We ran r2SCAN-D4/SMD//B3LYP-D4 with 12 explicit outer waters on the aqueous half-reaction [GeCl(OH)3] + 2 e⁻ ⇌ [GeOCl(OH)]²⁻ + H2O (remark: the method's mean absolute error on like measurements is 0.30 V) and found that its standard electrode potential relative to the standard hydrogen electrode (SHE) is -0.72 V. When the 0/−1 couple of [TiCl(OH)<sub>3</sub>(H<sub>2</sub>O)<sub>2</sub>] in water is calculated with ωB97M-V/C-PCM//B3LYP-D4 with no outer waters and a literature proton hydration energy (remark: the same calculation in ωB97M-V/SMD missed its lab check), the standard electrode potential relative to the standard hydrogen electrode (SHE) is -0.68 V. We ran r2SCAN-D4/SMD//B3LYP-D4 with no outer waters and a literature proton hydration energy on the aqueous half-reaction [SnCl2(H2O)4]²⁺ + 2 e⁻ ⇌ [SnCl2(H2O)] + 3 H2O (remark: the same calculation in ωB97M-V/SMD missed its lab check; the method's mean absolute error on like measurements is 0.26 V) and found that its standard electrode potential relative to the standard hydrogen electrode (SHE) is 0.81 V. When the (2+/+) half-cell of aqueous [Co(C<sub>5</sub>H<sub>7</sub>O<sub>2</sub>)(H<sub>2</sub>O)<sub>4</sub>] (ligand, in any protonation state: acetylacetonate) is calculated with r2SCAN-D4/SMD//B3LYP-D4 with no outer waters and a literature proton hydration energy (remark: the same calculation in ωB97M-V/SMD missed its lab check; the method's mean absolute error on like measurements is 0.26 V), the standard electrode potential relative to the standard hydrogen electrode (SHE) is 0.98 V. When the aqueous half-reaction [WOF2(OH)2]⁻ + H2O + e⁻ ⇌ [WF2(OH)4]²⁻ is calculated with r2SCAN-D4/SMD//B3LYP-D4 with 12 explicit outer waters (remark: the method's mean absolute error on like measurements is 0.30 V), the standard electrode potential relative to the standard hydrogen electrode (SHE) is -1.38 V. We ran ωB97M-V/SMD//B3LYP-D4 with no outer waters and a literature proton hydration energy on the aqueous half-reaction [TiOF(H2O)4]⁺ + e⁻ ⇌ [TiF(OH)2(H2O)3] (remark: this method missed its lab check; the method's mean absolute error on like measurements is 0.49 V) and found that its standard electrode potential relative to the standard hydrogen electrode (SHE) is -0.21 V. We ran PBE0-D3(BJ)/SMD//B3LYP-D4 with no outer waters on the reduction half-reaction of [TeO<sub>2</sub>F(OH)<sub>3</sub>]²⁻ in aqueous solution, [TeO<sub>2</sub>F(OH)<sub>3</sub>]²⁻ + 2 H⁺ + 2 e⁻ → [TeO<sub>2</sub>F(OH)]²⁻ + 2 H<sub>2</sub>O (remark: the same calculation in ωB97M-V/SMD missed its lab check; the method's mean absolute error on like measurements is 0.38 V) and found that its standard electrode potential relative to the standard hydrogen electrode (SHE) is 1.00 V. When the (2+/+) half-cell of aqueous [Ce(SO<sub>4</sub>)(H<sub>2</sub>O)<sub>7</sub>] (ligand, in any protonation state: sulfate) is calculated with ωB97M-V/SMD//B3LYP-D4 with 12 explicit outer waters (remark: the method's mean absolute error on like measurements is 0.19 V), the standard electrode potential relative to the standard hydrogen electrode (SHE) is 2.02 V. When the aqueous half-reaction [MoOCl2(OH)3]²⁻ + H⁺ + e⁻ ⇌ [MoCl2(OH)4]²⁻ is calculated with PBE0-D3(BJ)/SMD//B3LYP-D4 with no outer waters (remark: the same calculation in ωB97M-V/SMD missed its lab check; the method's mean absolute error on like measurements is 0.38 V), the standard electrode potential relative to the standard hydrogen electrode (SHE) is -0.10 V. When the reduction of [PtCl2(OH)2(H2O)2] to [PtCl2(OH)2]²⁻ in aqueous solution, taking up 2 e⁻ and releasing 2 H2O is calculated with LC-ωPBE-D3(BJ)/SMD//B3LYP-D4 with no outer waters and a literature proton hydration energy (remark: the same calculation in ωB97M-V/SMD missed its lab check; the method's mean absolute error on like measurements is 0.44 V), the standard electrode potential relative to the standard hydrogen electrode (SHE) is 0.69 V. When the 0/−1 couple of [Ce(C<sub>10</sub>H<sub>12</sub>N<sub>2</sub>O<sub>8</sub>)(H<sub>2</sub>O)<sub>2</sub>] in water (ligand, in any protonation state: ethylenediaminetetraacetate) is calculated with ωB97M-V/SMD//B3LYP-D4 with 12 explicit outer waters (remark: the method's mean absolute error on like measurements is 0.19 V), the standard electrode potential relative to the standard hydrogen electrode (SHE) is 1.08 V. We ran r2SCAN-D4/SMD//B3LYP-D4 with 12 explicit outer waters on the aqueous half-reaction [TeOF4(OH)]⁻ + 2 H⁺ + 2 e⁻ ⇌ [TeF4(OH)]⁻ + H2O (remark: the method's mean absolute error on like measurements is 0.30 V) and found that its standard electrode potential relative to the standard hydrogen electrode (SHE) is 1.15 V. We ran ωB97M-V/C-PCM//B3LYP-D4 with no outer waters and a literature proton hydration energy on the one-electron reduction of aqueous [MoO<sub>2</sub>Cl<sub>2</sub>(OH)(H<sub>2</sub>O)]⁻ to [MoOCl<sub>2</sub>(OH)<sub>3</sub>]²⁻ (remark: the same calculation in ωB97M-V/SMD missed its lab check) and found that its standard electrode potential relative to the standard hydrogen electrode (SHE) is -0.21 V.